crystal  space group  functional  result
tetragonal Cu₉Te  P4/nmm  r²SCAN  formation enthalpy 0.0 eV atom⁻¹
Zn2Ti5O12  C2/m  HSE  calculated minimum direct band gap 4.35 eV
cubic TiFeRuSi  F4̄3m  r²SCAN  mean atomic volume 12 Å3/atom
tetragonal TlCuMgCdS₄  I4̄  r²SCAN  ε∞ (r2SCAN) 8.87
rhombohedral Be₂₇PoS₂₆  R3m  HSE  calculated bandgap 1.7 eV
monoclinic Ni₃ZnSi₄As  C2/c  r²SCAN  crystallographic density Dx 5.81 g/cc; decomposition energy ΔEd (compound minus competing phases) 94 meV/atom; E_coh 4.41 eV atom⁻¹; total density of states (TDOS) at EF 0.24 per eV per atom
tetragonal NaNb₃Bi₂  P4/mmm  r²SCAN  formation enthalpy -0.2 eV atom⁻¹
monoclinic Hf₁₇Ge₁₈  P2₁  r²SCAN  mean atomic volume 19 Å3/atom